DFT results

Task: estimate the DD-PBE0 on HSE06 geometries result for substitutional Ag on the Si site in 4H-SiC (4H polytype, charge -2, spin 1/2, on the hexagonal site of Si, about C1 symmetry, nucleus: Si with 4 C at 1.81 to 1.90 Å, 1.81 Å from the atom with the most spin, mean of 2 alike) (remark: the isotropic part lacks core polarization).
Answer: isotropic ²⁹Si hyperfine coupling a 14.4 MHz and axial ²⁹Si hyperfine coupling b (A∥ = a + 2b) 0.17 MHz

Q: What does DD-PBE0 on HSE06 geometries give for interstitial Ti in Si (charge 0, spin 1, about C3v symmetry, nucleus: Si with 4 Si at 2.33 to 2.44 Å and 1 Ti at 2.43 Å, 2.43 Å from the atom with the most spin) (remark: the ground state is unsure; the isotropic part lacks core polarization)?
A: The isotropic ²⁹Si hyperfine coupling a is 20.7 MHz and the axial ²⁹Si hyperfine coupling b (A∥ = a + 2b) is -0.58 MHz.